Relaxed structures from a DFT study of these cases:
- a Si vacancy with added 2 H near the interface of pseudomorphic Si0.5Ge0.5 on Si(001)
- a Si vacancy near the interface of pseudomorphic Si0.5Ge0.5 on Si(001)

They can include metastable forms and reference structures, such as a clean host or a free molecule. Learned potentials proposed many of the starting structures, and made any amorphous part.

A periodic cell (Ge60H2Si179, charge -2), relaxed in r2SCAN:
241
Lattice="12.174 0 0 0 12.174 0 0 0 33.1968" pbc="T T T"
Ge 7.905 0.594 0.698
Si 11.586 1.816 0.683
Si 3.04 3.022 0.737
Si 6.671 4.263 0.682
Ge 10.34 5.47 0.675
Ge 1.829 6.67 0.722
Si 5.461 7.964 0.696
Ge 9.113 9.161 0.709
Ge 0.623 10.309 0.709
Si 4.264 11.571 0.732
Ge 0.021 0.02 2.12
Si 3.65 1.207 2.118
Ge 7.249 2.451 2.118
Ge 10.993 3.627 2.107
Si 2.41 4.816 2.118
Ge 6.072 6.108 2.061
Ge 9.782 7.316 2.137
Si 1.225 8.495 2.133
Si 4.889 9.762 2.104
Si 8.477 10.961 2.133
Si 1.861 0.613 3.521
Si 5.442 1.79 3.524
Ge 9.126 3.039 3.529
Si 0.623 4.257 3.527
Ge 4.226 5.475 3.505
Ge 7.896 6.727 3.534
Si 11.633 7.877 3.525
Ge 3.054 9.148 3.517
Si 6.68 10.361 3.517
Ge 10.315 11.555 3.515
Ge 1.222 2.427 4.949
Ge 4.859 3.619 4.947
Si 0.021 6.063 4.895
Si 3.647 7.304 4.908
Si 7.284 8.562 4.902
Ge 10.99 9.698 4.912
Si 2.464 11.003 4.911
Si 6.08 12.171 4.906
Ge 9.723 1.21 4.999
Ge 8.496 4.87 4.97
Si 7.849 0.614 6.335
Ge 1.844 6.658 6.317
Ge 5.473 7.902 6.296
Ge 9.119 9.088 6.329
Ge 0.643 10.416 6.338
Si 4.266 11.594 6.283
Si 11.575 1.814 6.381
Si 3.036 3.054 6.369
Si 6.684 4.218 6.356
Ge 10.392 5.476 6.355
Ge 3.659 1.214 7.748
Si 7.261 2.414 7.72
Si 10.991 3.624 7.732
Ge 1.205 8.522 7.741
Ge 4.853 9.777 7.706
Ge 8.55 10.985 7.73
Si 0.007 0.035 7.788
Si 2.463 4.848 7.752
Ge 6.085 6.05 7.757
Si 9.719 7.278 7.764
Ge 9.126 3.015 9.081
Si 7.922 6.69 9.131
Si 10.382 11.547 9.147
Si 1.822 0.615 9.162
Si 5.486 1.86 9.151
Ge 0.63 4.237 9.163
Si 4.25 5.439 9.152
Ge 11.528 7.903 9.182
Ge 3.037 9.149 9.184
Ge 6.701 10.365 9.157
Si 4.837 3.636 10.539
Ge 8.516 4.866 10.526
Si 2.409 10.997 10.541
Ge 6.109 0.058 10.582
Ge 9.738 1.184 10.553
Si 1.267 2.41 10.573
Si 0.039 6.079 10.563
Ge 3.67 7.259 10.581
Ge 7.315 8.495 10.571
Si 10.922 9.752 10.559
Ge 10.376 5.495 11.946
Ge 0.594 10.361 11.941
Si 7.939 0.615 12.012
Ge 11.605 1.805 11.97
Si 3.054 3.039 11.958
Ge 6.668 4.215 11.963
Si 1.831 6.635 11.965
Si 5.494 7.882 11.977
Si 9.13 9.181 11.961
Ge 4.22 11.596 11.961
Ge 1.244 8.482 13.341
Si 3.65 1.254 13.358
Si 7.33 2.413 13.386
Ge 10.968 3.659 13.406
Si 2.439 4.84 13.358
Ge 6.059 6.073 13.418
Ge 9.693 7.34 13.37
Ge 4.893 9.723 13.355
Si 8.564 10.976 13.361
Si 12.167 12.155 13.386
Ge 1.837 0.602 14.748
Ge 5.481 1.809 14.791
Si 9.108 3.071 14.768
Si 0.644 4.272 14.763
Si 4.21 5.444 14.795
Si 7.904 6.671 14.8
Ge 11.564 7.938 14.787
Ge 3.073 9.078 14.816
Ge 6.745 10.374 14.782
Si 10.367 11.556 14.754
Ge 9.739 1.232 16.143
Ge 1.232 2.461 16.187
Si 4.87 3.662 16.176
Si 8.516 4.864 16.167
Ge 0.015 6.067 16.198
Si 3.677 7.24 16.204
Ge 7.301 8.489 16.213
Si 10.979 9.775 16.167
Ge 2.494 10.963 16.236
Si 6.073 12.155 16.221
Si 7.905 0.617 17.539
Si 6.691 4.273 17.542
Si 9.192 9.124 17.532
Si 11.567 1.83 17.572
Si 3.089 3.036 17.575
Si 10.319 5.463 17.563
Si 1.855 6.698 17.584
Si 5.431 7.931 17.608
Si 0.607 10.347 17.568
Si 4.347 11.467 17.666
Si 8.636 10.984 18.834
Si 0.026 0.009 18.927
Si 3.691 1.193 18.918
Si 7.304 2.442 18.908
Si 10.946 3.648 18.926
Si 2.451 4.861 18.933
Si 6.093 6.093 18.917
Si 9.72 7.296 18.927
Si 1.223 8.524 18.94
Si 5.064 9.712 19.094
H 7.492 10.512 19.65
Si 3.086 9.15 20.241
Si 1.853 0.617 20.279
Si 5.471 1.885 20.288
Si 9.123 3.045 20.285
Si 0.607 4.263 20.276
Si 4.262 5.513 20.29
Si 7.878 6.747 20.311
Si 11.557 7.903 20.27
Si 10.381 11.569 20.28
H 6.313 11.126 20.846
Si 7.194 8.661 21.488
Si 9.73 1.212 21.635
Si 1.213 2.436 21.637
Si 4.86 3.695 21.648
Si 8.509 4.891 21.616
Si 12.167 6.087 21.64
Si 3.646 7.339 21.642
Si 10.92 9.719 21.641
Si 2.431 10.946 21.627
Si 6.031 0.119 21.716
Si 9.031 9.095 22.923
Si 7.911 0.621 23.017
Si 11.556 1.829 22.995
Si 3.035 3.055 23
Si 6.697 4.285 23.002
Si 10.33 5.488 22.993
Si 1.824 6.702 22.991
Si 5.52 7.921 22.952
Si 0.59 10.341 22.98
Si 4.223 11.583 23.025
Si 9.727 7.333 24.336
Si 4.869 9.727 24.333
Si 8.511 10.929 24.327
Si 3.624 1.231 24.375
Si 7.306 2.454 24.363
Si 10.946 3.662 24.352
Si 2.427 4.88 24.361
Si 6.067 6.112 24.351
Si 1.205 8.524 24.355
Si 12.161 12.168 24.35
Si 1.802 0.616 25.726
Si 5.471 1.832 25.715
Si 9.128 3.053 25.727
Si 0.598 4.269 25.716
Si 4.258 5.477 25.722
Si 7.909 6.702 25.702
Si 11.553 7.909 25.714
Si 3.042 9.131 25.701
Si 6.685 10.348 25.701
Si 10.326 11.555 25.7
Si 9.732 1.21 27.072
Si 1.201 2.445 27.082
Si 4.861 3.65 27.083
Si 8.516 4.882 27.077
Si 12.171 6.094 27.083
Si 3.64 7.305 27.071
Si 7.296 8.523 27.068
Si 10.948 9.739 27.073
Si 2.429 10.955 27.067
Si 6.08 12.171 27.066
Si 7.901 0.608 28.433
Si 11.555 1.825 28.44
Si 3.036 3.042 28.44
Si 6.691 4.26 28.439
Si 10.342 5.482 28.44
Si 1.824 6.696 28.443
Si 5.47 7.909 28.427
Si 9.118 9.134 28.434
Si 0.604 10.351 28.428
Si 4.253 11.566 28.429
Si 0.007 0.001 29.798
Si 3.643 1.214 29.797
Si 7.294 2.429 29.802
Si 10.95 3.653 29.801
Si 2.439 4.872 29.803
Si 6.075 6.085 29.796
Si 9.724 7.307 29.799
Si 1.213 8.53 29.796
Si 4.862 9.734 29.784
Si 8.514 10.961 29.799
Si 11.556 7.919 31.148
Si 10.351 11.571 31.15
Si 1.831 0.602 31.174
Si 5.461 1.826 31.165
Si 9.124 3.037 31.16
Si 0.614 4.253 31.157
Si 4.26 5.477 31.175
Si 7.894 6.696 31.16
Si 3.044 9.132 31.157
Si 6.679 10.348 31.151
Si 9.763 1.22 32.521
Si 1.232 2.433 32.534
Si 4.846 3.645 32.543
Si 8.481 4.855 32.508
Si 0.001 6.09 32.489
Si 3.665 7.317 32.524
Si 7.274 8.523 32.516
Si 10.952 9.746 32.501
Si 2.468 10.954 32.532
Si 6.052 12.163 32.516

A periodic cell (Ge60H2Si179, charge -2), relaxed in r2SCAN:
241
Lattice="12.174 0 0 0 12.174 0 0 0 33.1968" pbc="T T T"
Ge 7.907 0.596 0.697
Si 11.588 1.819 0.683
Si 3.043 3.024 0.737
Si 6.673 4.266 0.681
Ge 10.343 5.473 0.674
Ge 1.832 6.673 0.723
Si 5.464 7.966 0.695
Ge 9.115 9.164 0.708
Ge 0.626 10.312 0.708
Si 4.266 11.573 0.733
Ge 0.024 0.022 2.119
Si 3.651 1.209 2.118
Ge 7.25 2.453 2.116
Ge 10.995 3.63 2.106
Si 2.413 4.819 2.119
Ge 6.073 6.111 2.06
Ge 9.784 7.318 2.136
Si 1.226 8.498 2.132
Si 4.892 9.764 2.103
Si 8.478 10.963 2.132
Si 1.862 0.615 3.521
Si 5.443 1.793 3.524
Ge 9.126 3.042 3.528
Si 0.624 4.259 3.526
Ge 4.228 5.477 3.506
Ge 7.898 6.731 3.533
Si 11.633 7.88 3.525
Ge 3.055 9.15 3.515
Si 6.681 10.364 3.517
Ge 10.316 11.558 3.513
Si 6.079 -0.001 4.906
Ge 1.222 2.429 4.948
Ge 4.861 3.621 4.948
Si 0.022 6.066 4.895
Si 3.646 7.307 4.907
Si 7.284 8.564 4.903
Ge 10.99 9.702 4.911
Si 2.465 11.005 4.911
Ge 9.723 1.212 4.997
Ge 8.495 4.873 4.969
Si 7.848 0.617 6.333
Ge 1.843 6.662 6.317
Ge 5.472 7.905 6.296
Ge 9.119 9.092 6.329
Ge 0.643 10.42 6.337
Si 4.265 11.597 6.283
Si 11.574 1.816 6.379
Si 3.035 3.057 6.369
Si 6.685 4.22 6.358
Ge 10.392 5.479 6.353
Ge 3.656 1.216 7.748
Si 7.261 2.416 7.722
Si 10.989 3.627 7.73
Ge 1.204 8.526 7.74
Ge 4.852 9.779 7.707
Ge 8.547 10.989 7.729
Si 0.005 0.038 7.787
Si 2.462 4.851 7.752
Ge 6.083 6.052 7.756
Si 9.719 7.281 7.762
Ge 9.127 3.017 9.083
Si 7.921 6.694 9.128
Si 10.379 11.55 9.145
Si 1.818 0.618 9.161
Si 5.483 1.864 9.15
Ge 0.627 4.24 9.161
Si 4.246 5.442 9.153
Ge 11.527 7.906 9.181
Ge 3.035 9.153 9.184
Ge 6.699 10.369 9.157
Si 4.834 3.64 10.54
Ge 8.515 4.871 10.523
Si 2.404 11 10.541
Ge 6.106 0.063 10.581
Ge 9.735 1.185 10.555
Si 1.262 2.413 10.571
Si 0.036 6.081 10.562
Ge 3.664 7.262 10.582
Ge 7.314 8.497 10.57
Si 10.915 9.755 10.556
Ge 10.374 5.499 11.946
Ge 0.586 10.366 11.938
Si 7.934 0.621 12.013
Ge 11.601 1.809 11.973
Si 3.049 3.041 11.957
Ge 6.667 4.221 11.96
Si 1.825 6.636 11.966
Si 5.491 7.883 11.973
Si 9.126 9.183 11.963
Ge 4.215 11.603 11.959
Ge 1.223 8.484 13.337
Ge 4.888 9.725 13.346
Si 3.649 1.259 13.362
Si 7.332 2.424 13.384
Ge 10.963 3.663 13.408
Si 2.428 4.838 13.358
Ge 6.059 6.077 13.416
Ge 9.69 7.341 13.372
Si 8.559 10.981 13.36
Si 12.158 12.155 13.388
Ge 1.826 0.617 14.747
Ge 5.483 1.831 14.789
Si 9.105 3.079 14.773
Si 0.637 4.273 14.77
Si 4.207 5.43 14.782
Si 7.905 6.666 14.802
Ge 11.55 7.944 14.799
Ge 3.061 9.078 14.797
Ge 6.736 10.378 14.775
Si 10.357 11.561 14.759
Ge 9.738 1.24 16.145
Si 6.095 0.003 16.205
Ge 1.232 2.468 16.204
Si 4.871 3.673 16.194
Si 8.507 4.863 16.181
Ge 12.171 6.066 16.204
Si 3.635 7.222 16.171
Ge 7.304 8.495 16.203
Si 10.947 9.78 16.181
Ge 2.449 10.958 16.208
Si 7.911 0.634 17.549
Si 5.422 7.851 17.538
Si 11.562 1.836 17.58
Si 3.09 3.049 17.593
Si 6.691 4.269 17.571
Si 10.306 5.465 17.579
Si 1.838 6.692 17.587
Si 9.165 9.131 17.566
Si 0.581 10.355 17.573
Si 4.294 11.577 17.588
Si 0.024 0.018 18.939
Si 7.282 2.431 18.941
Si 10.938 3.65 18.941
Si 2.449 4.87 18.947
Si 6.096 6.093 18.949
Si 9.702 7.296 18.947
Si 1.18 8.517 18.931
Si 4.767 9.666 18.861
Si 8.622 11.006 18.862
Si 3.708 1.23 18.962
H 5.924 9.839 19.78
H 7.496 10.714 19.783
Si 1.855 0.617 20.285
Si 9.117 3.036 20.297
Si 0.605 4.261 20.286
Si 4.267 5.489 20.307
Si 11.538 7.904 20.288
Si 2.993 9.13 20.288
Si 10.382 11.581 20.293
Si 5.521 1.757 20.372
Si 7.87 6.784 20.354
Si 6.156 11.959 21.527
Si 1.216 2.435 21.647
Si 4.88 3.644 21.635
Si 8.505 4.893 21.619
Si -0.001 6.088 21.65
Si 7.24 8.73 21.553
Si 9.708 1.205 21.66
Si 3.67 7.326 21.653
Si 10.932 9.732 21.655
Si 2.454 10.971 21.66
Si 7.838 0.583 22.965
Si 11.55 1.826 22.998
Si 3.051 3.043 23.001
Si 6.696 4.268 23.004
Si 10.332 5.484 22.997
Si 1.836 6.703 22.999
Si 5.539 7.939 22.967
Si 9.071 9.109 22.974
Si 0.605 10.351 22.992
Si 4.327 11.595 22.963
Si 3.649 1.2 24.347
Si 7.314 2.422 24.343
Si 6.074 6.105 24.345
Si 4.869 9.745 24.331
Si 8.517 10.959 24.335
Si 12.167 0.001 24.361
Si 10.949 3.659 24.357
Si 2.437 4.871 24.359
Si 9.742 7.324 24.354
Si 1.216 8.527 24.361
Si 1.823 0.618 25.715
Si 5.478 1.827 25.701
Si 9.122 3.048 25.717
Si 0.605 4.268 25.716
Si 4.266 5.476 25.719
Si 7.911 6.698 25.705
Si 11.566 7.911 25.723
Si 3.054 9.138 25.704
Si 6.693 10.348 25.699
Si 10.331 11.565 25.71
Si 6.084 -0.001 27.063
Si 9.737 1.22 27.077
Si 1.211 2.44 27.078
Si 4.869 3.645 27.075
Si 8.521 4.876 27.076
Si 0.005 6.093 27.087
Si 3.648 7.306 27.069
Si 7.302 8.525 27.067
Si 10.953 9.744 27.076
Si 2.433 10.96 27.067
Si 7.904 0.61 28.431
Si 11.562 1.831 28.441
Si 3.044 3.043 28.436
Si 6.695 4.258 28.437
Si 10.346 5.483 28.441
Si 1.833 6.699 28.444
Si 5.476 7.908 28.426
Si 9.123 9.133 28.435
Si 0.61 10.354 28.43
Si 4.259 11.568 28.428
Si 0.011 0.005 29.798
Si 3.647 1.216 29.796
Si 7.298 2.429 29.802
Si 10.956 3.655 29.803
Si 2.444 4.873 29.801
Si 6.079 6.083 29.794
Si 9.731 7.308 29.798
Si 1.218 8.533 29.797
Si 4.867 9.735 29.782
Si 8.517 10.963 29.797
Si 11.561 7.921 31.149
Si 10.354 11.574 31.149
Si 1.835 0.605 31.173
Si 5.464 1.828 31.165
Si 9.128 3.038 31.159
Si 0.62 4.256 31.157
Si 4.263 5.479 31.174
Si 7.899 6.696 31.157
Si 3.05 9.135 31.157
Si 6.683 10.349 31.15
Si 9.766 1.222 32.521
Si 1.235 2.436 32.535
Si 4.848 3.647 32.542
Si 8.484 4.856 32.508
Si 0.007 6.093 32.489
Si 3.668 7.319 32.524
Si 7.277 8.524 32.514
Si 10.955 9.749 32.501
Si 2.472 10.957 32.532
Si 6.055 12.165 32.515

A periodic cell (Ge60H2Si179, charge -1, net moment 1 μB), relaxed in r2SCAN:
241
Lattice="12.174 0 0 0 12.174 0 0 0 33.1968" pbc="T T T"
Ge 7.903 0.593 0.7
Si 11.584 1.815 0.684
Si 3.038 3.02 0.739
Si 6.669 4.263 0.682
Ge 10.339 5.469 0.675
Ge 1.827 6.669 0.723
Si 5.459 7.962 0.696
Ge 9.11 9.159 0.709
Ge 0.62 10.307 0.708
Si 4.261 11.569 0.734
Ge 0.021 0.019 2.119
Si 3.649 1.207 2.12
Ge 7.247 2.452 2.117
Ge 10.992 3.628 2.107
Si 2.41 4.817 2.12
Ge 6.07 6.109 2.061
Ge 9.782 7.316 2.136
Si 1.223 8.496 2.132
Si 4.888 9.762 2.104
Si 8.477 10.96 2.134
Si 1.859 0.617 3.521
Si 5.441 1.794 3.525
Ge 9.124 3.044 3.528
Si 0.622 4.261 3.527
Ge 4.225 5.479 3.507
Ge 7.895 6.732 3.533
Si 11.631 7.882 3.525
Ge 3.052 9.152 3.516
Si 6.678 10.365 3.518
Ge 10.314 11.559 3.515
Si 6.079 0.002 4.907
Ge 1.222 2.432 4.949
Ge 4.86 3.624 4.948
Si 0.021 6.069 4.895
Si 3.645 7.31 4.907
Si 7.284 8.567 4.902
Ge 10.991 9.706 4.913
Si 2.465 11.009 4.911
Ge 9.723 1.216 4.997
Ge 8.495 4.877 4.969
Si 7.849 0.623 6.334
Ge 1.842 6.668 6.317
Ge 5.472 7.912 6.294
Ge 9.119 9.098 6.328
Ge 0.644 10.427 6.339
Si 4.265 11.604 6.284
Si 11.574 1.823 6.38
Si 3.035 3.063 6.37
Si 6.684 4.227 6.357
Ge 10.392 5.485 6.353
Ge 3.659 1.225 7.749
Si 7.263 2.424 7.722
Si 10.991 3.635 7.731
Ge 1.206 8.534 7.74
Ge 4.854 9.787 7.705
Ge 8.551 10.996 7.729
Si 0.009 0.048 7.79
Si 2.463 4.86 7.752
Ge 6.085 6.061 7.754
Si 9.721 7.289 7.762
Ge 9.128 3.029 9.083
Si 7.922 6.705 9.126
Si 10.383 11.56 9.146
Si 1.823 0.634 9.166
Si 5.485 1.875 9.151
Ge 0.628 4.253 9.162
Si 4.249 5.454 9.151
Ge 11.529 7.917 9.181
Ge 3.038 9.164 9.182
Ge 6.701 10.38 9.155
Si 4.838 3.655 10.539
Ge 8.515 4.885 10.521
Si 2.41 11.012 10.539
Ge 6.111 0.074 10.58
Ge 9.74 1.197 10.553
Si 1.271 2.433 10.577
Si 0.039 6.095 10.564
Ge 3.671 7.276 10.579
Ge 7.318 8.51 10.567
Si 10.923 9.766 10.559
Ge 10.371 5.518 11.943
Ge 0.596 10.378 11.939
Si 7.939 0.634 12.011
Ge 11.607 1.824 11.969
Si 3.058 3.069 11.966
Ge 6.668 4.238 11.96
Si 1.834 6.651 11.964
Si 5.497 7.901 11.972
Si 9.129 9.199 11.961
Ge 4.22 11.616 11.958
Ge 1.245 8.497 13.338
Ge 4.896 9.742 13.348
Si 3.652 1.276 13.355
Si 7.333 2.439 13.379
Ge 10.967 3.682 13.398
Si 2.45 4.874 13.374
Ge 6.062 6.096 13.416
Ge 9.691 7.36 13.373
Si 8.563 10.995 13.359
Si 12.167 12.171 13.382
Ge 1.834 0.629 14.742
Ge 5.483 1.845 14.782
Si 9.11 3.095 14.762
Si 0.643 4.294 14.756
Si 4.224 5.493 14.816
Si 7.901 6.693 14.805
Ge 11.565 7.955 14.785
Ge 3.079 9.093 14.809
Ge 6.741 10.397 14.778
Si 10.367 11.573 14.751
Ge 9.741 1.254 16.131
Si 6.079 0.017 16.204
Ge 1.225 2.485 16.182
Si 4.869 3.693 16.175
Si 8.515 4.883 16.167
Ge 0.025 6.087 16.193
Si 3.701 7.298 16.245
Ge 7.301 8.517 16.219
Si 10.979 9.791 16.164
Ge 2.468 10.975 16.207
Si 7.91 0.649 17.525
Si 6.688 4.296 17.543
Si 9.193 9.14 17.531
Si 11.564 1.843 17.566
Si 3.075 3.08 17.565
Si 10.329 5.47 17.556
Si 1.861 6.723 17.585
Si 0.603 10.364 17.565
Si 4.301 11.568 17.612
Si 5.459 8.026 17.677
Si 8.639 11.011 18.818
Si 0.024 0.021 18.921
Si 3.669 1.251 18.911
Si 7.282 2.453 18.911
Si 10.943 3.655 18.926
Si 2.445 4.887 18.934
Si 6.08 6.119 18.922
Si 9.748 7.309 18.916
Si 1.225 8.542 18.933
Si 4.964 9.89 19.103
H 7.463 10.64 19.634
Si 1.848 0.62 20.274
Si 5.479 1.808 20.297
Si 9.121 3.018 20.276
Si 0.607 4.26 20.276
Si 4.267 5.489 20.296
Si 7.927 6.657 20.277
Si 11.572 7.902 20.279
Si 3.061 9.172 20.271
Si 10.382 11.574 20.274
H 6.898 9.539 20.922
Si 6.013 12.009 21.454
Si 9.7 1.187 21.639
Si 1.201 2.429 21.636
Si 4.863 3.647 21.634
Si 8.523 4.836 21.638
Si 12.172 6.078 21.644
Si 3.645 7.325 21.632
Si 10.943 9.725 21.632
Si 7.333 8.385 21.738
Si 2.413 10.96 21.652
Si 7.807 0.522 22.89
Si 11.537 1.81 22.989
Si 3.034 3.032 22.994
Si 6.688 4.234 23
Si 10.345 5.459 23
Si 1.827 6.692 22.996
Si 5.458 7.868 23.037
Si 9.147 9.1 23.029
Si 0.586 10.345 22.997
Si 4.269 11.572 22.961
Si 3.638 1.196 24.347
Si 7.292 2.366 24.308
Si 4.859 9.741 24.34
Si 8.494 10.95 24.331
Si 10.946 3.633 24.36
Si 2.427 4.858 24.356
Si 6.072 6.046 24.382
Si 9.751 7.278 24.379
Si 1.207 8.517 24.356
Si 12.151 12.167 24.359
Si 1.811 0.603 25.712
Si 5.469 1.806 25.699
Si 9.104 3.01 25.695
Si 0.599 4.25 25.717
Si 4.246 5.449 25.733
Si 7.907 6.675 25.723
Si 11.569 7.898 25.733
Si 3.039 9.126 25.707
Si 6.683 10.331 25.707
Si 10.317 11.558 25.706
Si 9.725 1.206 27.078
Si 1.207 2.426 27.079
Si 4.864 3.622 27.08
Si 8.512 4.839 27.071
Si 12.172 6.073 27.089
Si 3.64 7.295 27.07
Si 7.294 8.508 27.074
Si 10.939 9.735 27.073
Si 2.423 10.95 27.069
Si 6.075 12.159 27.067
Si 7.896 0.597 28.435
Si 11.555 1.818 28.438
Si 3.036 3.028 28.441
Si 6.687 4.24 28.441
Si 10.336 5.459 28.437
Si 1.823 6.689 28.445
Si 5.467 7.896 28.431
Si 9.116 9.121 28.439
Si 0.598 10.345 28.429
Si 4.25 11.555 28.431
Si 3.643 1.203 29.801
Si 7.292 2.416 29.808
Si 10.952 3.64 29.805
Si 2.438 4.862 29.801
Si 6.074 6.071 29.795
Si 9.722 7.29 29.795
Si 1.208 8.524 29.795
Si 4.86 9.725 29.785
Si 8.51 10.951 29.801
Si 0.003 12.169 29.798
Si 11.552 7.91 31.146
Si 1.828 0.597 31.173
Si 5.458 1.819 31.17
Si 9.123 3.029 31.161
Si 0.614 4.247 31.158
Si 4.256 5.471 31.174
Si 7.892 6.688 31.159
Si 3.04 9.127 31.157
Si 6.676 10.341 31.153
Si 10.347 11.566 31.15
Si 9.761 1.214 32.523
Si 1.231 2.428 32.536
Si 4.843 3.641 32.544
Si 8.481 4.849 32.509
Si 0.001 6.085 32.489
Si 3.663 7.313 32.524
Si 7.273 8.517 32.515
Si 10.949 9.739 32.5
Si 2.466 10.951 32.533
Si 6.051 12.157 32.519
